DFT results

Compound, System, Theory, Remark, "log10 of the permeability coefficient in mol/(m·s·Pa) at infinite dilution and 25 °C, median over 5 simulation cells", "log10 of the permeability coefficient in mol/(m·s·Pa) at infinite dilution and 200 °C, median over 5 simulation cells", "log10 of the permeability coefficient in mol/(m·s·Pa) at infinite dilution and 400 °C, median over 5 simulation cells"
ZrO2 in non-crystalline form, one N2 molecule, transition-state theory on rev-vdW-DF2 on r2SCAN+rVV10 geometries, "not checked against measurements; a learned potential made the glass; for the intact gas, which may also react with the glass; uncertain by an order of magnitude or more; a real film may be far more permeable; in some cells one of the path's saddles is unconfirmed, so the barrier may be too low, or a lower path may be missing", -97.0, -67.0, -51.8